Computed values

BaHSCl in C2/m by the Bethe-Salpeter equation (on r2SCAN's bands) → total oscillator strength of the first bright excitonic transition 0.17 per nm³, exciton singlet–triplet splitting 368.7 meV, oscillator strength of the first bright exciton along its strongest polarization direction 0.5 per nm³, BSE-calculated electron–hole binding energy of the lowest-lying spin-singlet exciton 1.527 eV, energy of the first bright exciton relative to the lowest singlet exciton 291 meV
CsNH2 in P21/m by the Bethe-Salpeter equation (on r2SCAN's bands) → total oscillator strength of the first bright excitonic transition 1.03 per nm³, exciton singlet–triplet splitting 272.4 meV, BSE-calculated electron–hole binding energy of the lowest-lying spin-singlet exciton 0.795 eV, energy of the first bright exciton relative to the lowest singlet exciton 122 meV
SrPtCl6 in R-3m by the Bethe-Salpeter equation (on r2SCAN's bands) → total oscillator strength of the first bright excitonic transition 0.27 per nm³, exciton singlet–triplet splitting 312.7 meV, BSE-calculated electron–hole binding energy of the lowest-lying spin-singlet exciton 1.220 eV, energy of the first bright exciton relative to the lowest singlet exciton 958 meV
Sr2P2O7 in Pnma by the Bethe-Salpeter equation (on r2SCAN's bands) → total oscillator strength of the first bright excitonic transition 0.24 per nm³, exciton singlet–triplet splitting 74.6 meV, oscillator strength of the first bright exciton along its strongest polarization direction 0.7 per nm³, BSE-calculated electron–hole binding energy of the lowest-lying spin-singlet exciton 0.923 eV, energy of the first bright exciton relative to the lowest singlet exciton 529 meV, E(first non-dark singlet) − E(S1) 415 meV
RbTi2(PO4)3 in R-3c by the Bethe-Salpeter equation (on r2SCAN's bands) → total oscillator strength of the first bright excitonic transition 0.12 per nm³, exciton singlet–triplet splitting 125.7 meV, oscillator strength of the first bright exciton along its strongest polarization direction 0.4 per nm³, BSE-calculated electron–hole binding energy of the lowest-lying spin-singlet exciton 1.241 eV, energy of the first bright exciton relative to the lowest singlet exciton 217 meV, E(first non-dark singlet) − E(S1) 84 meV
Cs2VOF5 in Imm2 by the Bethe-Salpeter equation (on r2SCAN's bands) → total oscillator strength of the first bright excitonic transition 0.17 per nm³, exciton singlet–triplet splitting 268.3 meV, BSE-calculated electron–hole binding energy of the lowest-lying spin-singlet exciton 4.156 eV, energy of the first bright exciton relative to the lowest singlet exciton 1737 meV
α-LiGaO2 by the Bethe-Salpeter equation (on r2SCAN's bands) → total oscillator strength of the first bright excitonic transition 1.08 per nm³, exciton singlet–triplet splitting 90.0 meV, BSE-calculated electron–hole binding energy of the lowest-lying spin-singlet exciton 0.501 eV, energy of the first bright exciton relative to the lowest singlet exciton 106 meV
α-ZrNCl by the Bethe-Salpeter equation (on r2SCAN's bands) → total oscillator strength of the first bright excitonic transition 0.65 per nm³, exciton singlet–triplet splitting 21.2 meV, oscillator strength of the first bright exciton along its strongest polarization direction 1.9 per nm³, BSE-calculated electron–hole binding energy of the lowest-lying spin-singlet exciton 0.350 eV, energy of the first bright exciton relative to the lowest singlet exciton 0.000 meV